Simulation summary

- ScInAl2Zn2O8 [Pm]: DFT (PBE) mass density 4.919 g/cm³, mean nearest-neighbour distance 1.958 Å, lattice parameter a 5.674 Å, length of lattice vector b 3.270 Å, cell length c 8.812 Å, conventional unit cell angle β 102.6 deg